Compound & Space group & Method & Result \\
\hline
rhombohedral ordered MnS$_{0.25}$Se$_{0.25}$Te$_{0.5}$ & R3m, #160 & LDA & density of states within about 0.2 eV of the Fermi level 0.771 states/eV per atom; spin polarisation near the Fermi level -41.89 %; largest spin moment on one atom 4.223 μB \\
rock-salt ZrO & Fm-3m & PBEsol & density of states within about 0.2 eV of the Fermi level 0.446 states/eV per atom; mean Fermi velocity 7.965 10⁵ m/s \\
ZnPtLa$_2$N & P4/mmm & r²SCAN & density of states within about 0.2 eV of the Fermi level 0.471 states/eV per atom \\
GaRhNa & P4/nmm & r²SCAN & density of states within about 0.2 eV of the Fermi level 0.312 states/eV per atom; shear modulus (Hill average) 18.47 GPa; Young's modulus (Hill average) 47.91 GPa; elastic constant C11 124.8 GPa; elastic constant C12 27.63 GPa; elastic constant C13 13.43 GPa \\